Simulation summary

When the reaction La-O + NH3 → La-NH2 + H-O of one molecule with one La-O bond in amorphous La2Si2O7 network (pre-reactive complex, one site selected for low E_TS: d(La–O) = 2.36 Å, CN(attacked La) = 7 O, CN(leaving O) = 3 La, angles to the bond 109° and 110°) is calculated with r2SCAN+rVV10 (remark: a learned potential made the glass; other bonds change too), the separation between the La under attack and the departing O is 2.48 Å, the interatomic distance from the attacked La center to the N of the reacting molecule is 2.52 Å, the N(molecule)–H(transferred) distance is 1.03 Å and the distance between the leaving O and the transferred H is 1.96 Å.